RPBE gives the Σ21 (541)[-111] symmetric tilt grain boundary in bcc W (remark: not checked against measurements) a separation work of 4.26 J m⁻².

RPBE predicts that the Σ81 (778)[1-10] symmetric tilt grain boundary in bcc Mo (remark: not checked against measurements) has a separation work of 3.77 J m⁻².